Simulation summary

* SiHOC(CH3)(CHC(CH3)(O))(a) → SiOC(CH3)(CHC(CH3)(O))(a) + H(a) on iridium(211): harmonic transition-state theory on optB88-vdW//rev-vdW-DF2 (remark: the same calculation in rev-vdW-DF2 missed its lab check on barriers) log10(k_f/s⁻¹) at 200 °C 4.9, log10(k_f/s⁻¹) at 300 °C 6.4, log10(k_f/s⁻¹) at 400 °C 7.4, lg(k_rev/s⁻¹) at 300 °C, site-normalised, unit coverages -1.6
* cyclo[CH(O)CHCHCHCHCH]_ad + O_ad → cyclo[CCH(O)CHCHCHCH]_ad + OH_ad on the (111) surface of Mo: harmonic transition-state theory on r2SCAN+rVV10//rev-vdW-DF2 (remark: the same calculation in rev-vdW-DF2 missed its lab check on barriers) log10 of the forward rate constant in site⁻¹ s⁻¹ at 200 °C and unit coverages -3.4, log10 of the forward rate constant in site⁻¹ s⁻¹ at 300 °C and unit coverages -0.5, log10 of the forward rate constant in site⁻¹ s⁻¹ at 400 °C and unit coverages 1.6, lg(k_rev/s⁻¹) at 300 °C, site-normalised, unit coverages 2.0
* CHCCCHCHC(a) → CCHCHC(a) + CHC(a) on the rhodium (211) surface: harmonic transition-state theory on rev-vdW-DF2 (remark: this method missed its lab check on barriers) log10(k_f/s⁻¹) at 200 °C 2.5, log10(k_f/s⁻¹) at 300 °C 4.4, log10(k_f/s⁻¹) at 400 °C 5.8, lg(k_rev/s⁻¹) at 300 °C, site-normalised, unit coverages -1.8
* the reaction BH2N(C(CH3)(NCH3))(CH3)* → BHN(C(CH3)(NCH3))(CH3)* + H* on Ru(10-15): harmonic transition-state theory on optB88-vdW//rev-vdW-DF2 (remark: the same calculation in rev-vdW-DF2 missed its lab check on barriers) log10(k_f/s⁻¹) at 200 °C 11.8, log10(k_f/s⁻¹) at 300 °C 12.0, log10(k_f/s⁻¹) at 400 °C 12.2, log10 γ at 300 °C, γ = reaction probability per gas-surface collision 0.0
* SiF* decomposition to F* and Si* over the silicon-terminated (111) facet of C54 TiSi2: harmonic transition-state theory on optB88-vdW//rev-vdW-DF2 (remark: the same calculation in rev-vdW-DF2 missed its lab check on barriers; the surface itself rearranges) log10(k_f/s⁻¹) at 200 °C 3.5, log10(k_f/s⁻¹) at 300 °C 5.2, log10(k_f/s⁻¹) at 400 °C 6.3, lg(k_rev/s⁻¹) at 300 °C, site-normalised, unit coverages 5.2
* cleavage of CHCHCHCHCHC* into CHCHCHCHC* and CH* on γ-TiAl(110) terminated by Al: harmonic transition-state theory on rev-vdW-DF2 (remark: this method missed its lab check on barriers) log10(k_f/s⁻¹) at 200 °C 6.7, log10(k_f/s⁻¹) at 300 °C 7.8, log10(k_f/s⁻¹) at 400 °C 8.6, lg(k_rev/s⁻¹) at 300 °C, site-normalised, unit coverages -0.5
* Mo(HF)(NH)* dissociation to Mo(NH)* + HF* on β-Mo2N(001) (Mo/N termination): harmonic transition-state theory on RPBE//rev-vdW-DF2 log10(k_f/s⁻¹) at 200 °C 9.8, log10(k_f/s⁻¹) at 300 °C 10.4, log10(k_f/s⁻¹) at 400 °C 10.8